rock-salt CdS by DFT (PBEsol) → bulk modulus B0 85 GPa [experiment: CdS (P63mc): bulk modulus 62 GPa]
copper indium aluminum oxide Cu3In2AlO6 [C2/m, #12] by AM05 → bulk modulus B0 139 GPa
Au-Ag-Mg compound AuAgMg2 [Fm-3m, #225] by MACE-MPA-0 (machine-learned potential) → bulk modulus B0 66 GPa
Li2BiAsO6 [R3, #146] by MACE-MPA-0 (machine-learned potential) → bulk modulus B0 65 GPa
Nb-Mo-Cu-Al compound Nb3Mo3CuAl [Pmm2, #25] by PET-OMat-S (machine-learned potential) → bulk modulus B0 175 GPa
Mo4GaCP2 [P-3m1] by SevenNet-0 (machine-learned potential) → bulk modulus B0 239 GPa
Ag-Cu-Sn compound AgCu2Sn [Pmm2, #25] by PET-OMat-S (machine-learned potential) → bulk modulus B0 90 GPa
InAl2BSb4 [P3m1, #156] by PET-MAD-S 1.6 (machine-learned potential) → bulk modulus B0 54 GPa
RuTiCN [P6_3mc, #186] by MACE-MPA-0 (machine-learned potential) → bulk modulus B0 191 GPa
NaAgClBr [R3m, #160] by DFT (PBE) → bulk modulus B0 28 GPa
lanthanum aluminum germanide LaAlGe [I4_1md, #109] by DFT (r2SCAN) → bulk modulus B0 76 GPa
scandium arsenide ScAs [Fm-3m, #225], on the lattice of ScP by PET-OMAD-S (machine-learned potential) → bulk modulus B0 126 GPa
fcc Re by EAM (force field) → bulk modulus B0 372 GPa [experiment: Re (P63/mmc): bulk modulus 370 GPa]
W-Fe-Pt-Ni compound WFePtNi [P4mm, #99] by PET-OMat-S (machine-learned potential) → bulk modulus B0 220 GPa
ordered Si0.5Sn0.5 [C2/m, #12] by DFT (PBEsol) → bulk modulus B0 62 GPa
Li-Ag-Sn compound Li3Ag3Sn2 [Pmm2, #25] by SevenNet-0 (machine-learned potential) → bulk modulus B0 47 GPa